* cotunnite-type MnF2, (001) surface, thickness t = 13.7 Å: DFT (PBEsol) (remark: not the ground state) maximum local spin moment 4.312 μ_B